## splitting of adsorbed CN into adsorbed carbon and adsorbed N on Al-terminated Al₃Ta(110)
optB88-vdW//rev-vdW-DF2 results
remark: the same calculation in rev-vdW-DF2 missed its lab check
forward activation barrier from the adsorbed reactant: 1.34 eV

## InGaZnO₄ quenched into the amorphous state at 3 K ps⁻¹, O atom (bonded to 1 In and 3 Zn; 3.72 Å from the defect) at interstitial H (charge +1; as a hydroxyl; nearest metals Zn at 2.3 Å, Ga at 2.4 Å, In at 2.5 Å, In at 2.8 Å and Zn at 3.0 Å)
LAK on r2SCAN geometries results
remark: such values missed their lab check; a learned potential made the glass; includes a lasting rearrangement of the glass
¹⁷O quadrupole coupling C_Q (eQV_zz/h): -2.62 MHz

## clean NiSi(010) surface (indexed in Pnma with b as the shortest axis), surface Ni atom (bonded to 4 Si, and to F of the adsorbate; 0.2 Å above the adsorbate-free surface's top heavy atom) beside reacted MoF6 (split into F4Mo (on Ni and Si) and 2 × F (on Si)), 0.89 nm⁻² coverage
RPBE ΔSCF on r2SCAN+rVV10 geometries results
remark: its lab check passed, but had no case like this; the thin slab distorts; the surface is metastable, as it has a lower form; other products may be lower
E_B(Ni 2p3/2) − E_B(substrate Ni 2p3/2): -0.62 eV

## bare TiN(100), reaction [C4H9S]* + Ru(EtCp)2 → EtCp* + [C4H9S]Ru(EtCp) (Ru(EtCp)2 = bis(ethylcyclopentadienyl)ruthenium) at a full inhibitor layer of butanethiol (bound by BuSH → C4H9S* + ½ H2; 5.6 per nm²), 1.78 nm² cell
r2SCAN+rVV10 results
remark: not checked against measurements; from a constrained structure, not a true saddle; its electronic state is in doubt; the reference layer relaxed to a lower form
E_TS − E_IS, with the adsorbed state as initial state (IS): 7.73 eV

## substitutional Ag on the Ti site in amorphous Ti₄₂Si₈N₅₀, averaged over the different sites
RPBE on r2SCAN geometries results
remark: not checked against measurements; a learned potential made the glass; some hops differ from the host atom's; other atoms move most in some hops; sites were chosen for an easy hop of the host's atom
ΔQ relative to Ti self-diffusion (ΔE_m − E_b, vacancy mechanism, E_b > 0 for attraction): -0.64 eV

## gas-phase negative ion formation via e⁻ + AlOF₂ → AlF₂⁻ + O
PBE0-D3(BJ)//ωB97X-D3(BJ) results
remark: not checked against measurements
thermochemical threshold at 0 K: 2.51 eV

## atomic zinc adsorbed as a layer on Ru(0001), 1.02 nm² surface supercell
harmonic free energies on rev-vdW-DF2 results
remark: not checked against measurements; rough, and ignores reactions; a lower bound, as no denser layer was counted
equilibrium coverage (200 °C, under 10 Pa of Zn): 15.7 per nm²
equilibrium coverage (300 °C, under 10 Pa of Zn): 15.7 per nm²
equilibrium coverage (400 °C, under 10 Pa of Zn): 15.7 per nm²

## the gas-phase reaction SiMe2Cl2 + H2O → SiMe2Cl(OH) + HCl
transition-state theory on ωB97M(2)//PBE0-D3(BJ) results
remark: not checked against measurements; the barrier from the reactants' complex may be much higher
log10 of the pseudo-first-order rate constant in s⁻¹ at 100 Pa of co-reactant and 200 °C: -5.4
log10 of the pseudo-first-order rate constant in s⁻¹ at 100 Pa of co-reactant and 300 °C: -4.1
log10 of the pseudo-first-order rate constant in s⁻¹ at 100 Pa of co-reactant and 400 °C: -3.1